| compound | case | functional | remark | transition-state energy for polarization switching, relative to the initial polar state [meV per formula unit] |
|---|---|---|---|---|
| ZrO2 in its polar orthorhombic Pca2₁ form with Ce replacing 12.5% of the cations, the dopants placed on neighbouring sites | polar–spacer layer exchange pathway, uniform ferroelectric switching in a Zr28Ce4O64 supercell at zero stress | HSE06 on r²SCAN+rVV10 geometries | not checked against measurements | 22.3 |